With ωB97M-V/C-PCM//B3LYP-D4, we obtain for the Ge–O cleavage reaction GeF$_3$–OSi(OH)$_3$ + H$_2$O$_2$ in water (germanium silicate cluster model, O–O bond unbroken) (3 additional explicit water molecules, 1 M etchant, associative mechanism) (remark: this method missed its lab check; counts from a minimum that may not be reached) a Gibbs free energy of activation ΔG‡ at 25 °C for the greatest climb from the reactants or any previously reached minimum (whether or not on the path) of 49.1 kJ/mol and a per-bond log10 TST rate (rate in s⁻¹) for 1 M etchant at T = 25 °C of 4.2. Calculations on Ta-N cleavage by F⁻(aq) in TaO(OH)$_2$-NHTaO(OH)$_2$ (oxidized Ta nitride surface, cluster model) (3 extra explicit H2O, [etchant] = 1 M, incoming ligand coordinates to the metal first) with r²SCAN-D4/SMD//B3LYP-D4 (remark: this method missed its lab check; the metal has fewer neighbors than in many solids, so may react far more easily than its film; the metal may hold too few waters; ωB97M-V's barriers on metals are below measured ones; forms with a further bridge, which can be much lower, were left out) yield a Gibbs free energy of activation ΔG‡ at 25 °C for the greatest climb from the reactants or any previously reached minimum of 35.6 kJ/mol and a per-bond log10 TST rate (rate in s⁻¹) for 1 M etchant at T = 25 °C of 6.6. Calculations on Si-Si bond cleavage in SiH(SiH$_3$)$_2$-SiH$_3$ (a cluster model of silicon) by HF$_2$⁻ in aqueous solution (4 additional explicit water molecules, 1 M etchant, associative mechanism) with r²SCAN-D4/SMD//B3LYP-D4 (remark: this method missed its lab check) yield a Gibbs free energy of activation ΔG‡ at 25 °C for the greatest climb from the reactants or any previously reached minimum of 117.0 kJ/mol and a per-bond log10 TST rate (rate in s⁻¹) for 1 M etchant at T = 25 °C of -7.7. Calculations on Si–Ge bond oxidation in SiH$_2$(GeH$_3$)-GeH$_3$ (SiGe model cluster) by aqueous HO$_2$⁻ (2 extra explicit H2O, [etchant] = 1 M, multistep oxidation, not the lowest path found) with LC-ωPBE-D3(BJ)/SMD//B3LYP-D4 (remark: this method missed its lab check; rough, as a constrained structure stands in for a saddle; ωB97M-V's barriers for Ge and SiGe are far above those from measured etch rates) yield a Gibbs free energy of activation ΔG‡ at 25 °C for the greatest climb from the reactants or any previously reached minimum of 103.1 kJ/mol. With DLPNO-CCSD(T)/CBS//B3LYP-D4 plus ωB97M-V/SMD solvation, we obtain for the SiF$_3$-CH$_2$NH$_2$ cluster (modelling a low-k film, as deposited or after a plasma) undergoing Si-C bond cleavage by F⁻ in water (3 additional explicit water molecules, 1 M etchant, associative mechanism) (remark: this method missed its lab check) a Gibbs free energy of activation ΔG‡ at 25 °C for the greatest climb from the reactants or any previously reached minimum of 116.7 kJ/mol and a per-bond log10 TST rate (rate in s⁻¹) for 1 M etchant at T = 25 °C of -7.7. Calculations on water attack on cluster-modeled SiGe (Ge(SiH$_3$)(OH)$_2$-SiH$_3$) with Ge-Si bond rupture in aqueous solution (alternative direct route with no adduct rather than the lowest route found, in neat water with 2 additional explicit waters) with ωB97M-V/SMD//B3LYP-D4 (remark: this method missed its lab check; ωB97M-V's barriers for Ge and SiGe are far above those from measured etch rates) yield a Gibbs free energy of activation ΔG‡ at 25 °C for the greatest climb from the reactants or any previously reached minimum of 164.5 kJ/mol. With ωB97M-V/SMD//B3LYP-D4, we obtain for the aqueous cleavage of the Si-O bond of Si(CH2CH2CF3)(OH)2-OSiH3 (a cluster model of a low-k film or a silane's monolayer) by water (helped by H3PO4) (3 further explicit waters, etchant at 1 mol/L, associative path) (remark: this method missed its lab check) a Gibbs free energy of activation ΔG‡ at 25 °C for the greatest climb from the reactants or any previously reached minimum of 99.0 kJ/mol, a per-bond log10 TST rate (rate in s⁻¹) for 1 M etchant at T = 25 °C of -4.6 and an Eyring log(k$_2$/M⁻¹ s⁻¹) per bond at 25 °C and infinite dilution of -4.6. Calculations on Si–N bond cleavage in Si(NHSiH$_3$)$_2$(NH$_2$)-NHSiH$_3$ (silicon nitride cluster model) via acid hydrolysis with aqueous H$_3$O⁺ (associative alternative to the lowest reaction path identified, at 1 M etchant with 3 more explicit waters) with PBE0-D3(BJ)/SMD//B3LYP-D4 (remark: this method missed its lab check; rough, as a constrained structure stands in for a saddle; ωB97M-V's Si-N barriers are far below those from measured etch rates) yield a Gibbs free energy of activation ΔG‡ at 25 °C for the greatest climb from the reactants or any previously reached minimum of 37.5 kJ/mol. With ωB97M-V/SMD//B3LYP-D4, we obtain for the aqueous cleavage of the Si-Si bond of SiH(SiH3)2-SiH3 (a cluster model of silicon) by F⁻ (no further explicit waters, etchant at 1 mol/L, associative path) (remark: this method missed its lab check; rough, as its top isn't a saddle; with so few waters the barrier may be far off) a Gibbs free energy of activation ΔG‡ at 25 °C for the greatest climb from the reactants or any previously reached minimum of 63.0 kJ/mol, a per-bond log10 TST rate (rate in s⁻¹) for 1 M etchant at T = 25 °C of 1.8 and an Eyring log(k$_2$/M⁻¹ s⁻¹) per bond at 25 °C and infinite dilution of 6.1. With ωB97M-V/C-PCM//B3LYP-D4, we obtain for the reaction of Hf(OH)F$_2$–OHf(OH)$_3$ (model compound for HfO$_2$) with HF and the H$_3$O⁺ ion that cleaves the Hf–O linkage in water (3 extra explicit H2O, [preassociated etchant] = 1 M, via initial coordination of the entering group to the metal) (remark: this method missed its lab check; the metal has fewer neighbors than in many solids, so may react far more easily than its film; the metal may hold too few waters; ωB97M-V's barriers on metals are below measured ones; forms with a further bridge, which can be much lower, were left out) a Gibbs free energy of activation ΔG‡ at 25 °C for the greatest climb from the reactants or any previously reached minimum of 45.0 kJ/mol and a log10 of the Eyring rate constant per bond (s⁻¹) at 25 °C and 1 M preassociated etchant of 4.9. With r²SCAN-D4/SMD//B3LYP-D4, we obtain for the aqueous cleavage of the Ta-O bond of TaO(OH)2-OTaO(OH)2 (a cluster model of Ta2O5) by HF2⁻ (3 further explicit waters, etchant at 1 mol/L, an alternative to the lowest path found, a path on which the metal first binds the new group) (remark: this method missed its lab check; the metal has fewer neighbors than in many solids, so may react far more easily than its film; the metal may hold too few waters; ωB97M-V's barriers on metals are below measured ones; forms with a further bridge, which can be much lower, were left out) a Gibbs free energy of activation ΔG‡ at 25 °C for the greatest climb from the reactants or any previously reached minimum of 60.8 kJ/mol. With PBE0-D3(BJ)/SMD//B3LYP-D4, we obtain for the aqueous oxidation of the Si-Si bond of Si(OH)3-Si(SiH3)3 (a cluster model of silicon) by peracetic acid (3 further explicit waters, etchant at 1 mol/L, multistep oxidation) (remark: this method missed its lab check) a Gibbs free energy of activation ΔG‡ at 25 °C for the greatest climb from the reactants or any previously reached minimum of 69.0 kJ/mol and a per-bond log10 TST rate (rate in s⁻¹) for 1 M etchant at T = 25 °C of 0.7.